Calculated properties

| formula | symmetry | case | functional | remark | principal ²⁷Al hyperfine value (smallest in size) [MHz] | principal ²⁷Al hyperfine value (middle in size) [MHz] | principal ²⁷Al hyperfine value (largest in size) [MHz] |
|---|---|---|---|---|---|---|---|
| w-AlN | - | C<sub>N</sub>–Be<sub>Al</sub>, charge -1, spin 1/2, about C3v symmetry, nucleus: Al with 4 N at 1.88 to 1.90 Å, 4.32 Å from the atom with the most spin, mean of 6 alike | HSE06 | the isotropic part lacks core polarization | 0.48 | 0.88 | 1.65 |
| α-Al<sub>2</sub>O<sub>3</sub> | - | V<sub>Al</sub>–Hf<sub>Al</sub>, charge 0, spin 1, about C1 symmetry, nucleus: Al with 6 O at 1.84 to 1.99 Å, 3.38 Å from the atom with the most spin | HSE06 | the isotropic part lacks core polarization | -8.73 | -10.2 | -10.8 |
| cubic Y<sub>2</sub>O<sub>3</sub> | Ia-3 | Zr<sub>Y</sub>–Al<sub>Y</sub>, charge 0, spin 1/2, on the Y site with 6 O at a mean 2.28 Å and the Y site with 6 O at a mean 2.28 Å, about C1 symmetry, nucleus: Al with 4 O at 1.82 to 1.86 Å, part of the defect, 3.26 Å from the atom with the most spin | HSE06 | the isotropic part lacks core polarization | 34.8 | 35.2 | 36.5 |
| 4H-SiC | - | C<sub>Si</sub>–Al<sub>Si</sub>, 4H polytype, charge 0, spin 1/2, on the quasi-cubic site of Si and the quasi-cubic site of Si, about C1 symmetry, nucleus: Al with 4 C at 1.95 to 2.16 Å, part of the defect, 2.16 Å from the atom with the most spin | HSE06 | the isotropic part lacks core polarization | -22.6 | -58.3 | -59.3 |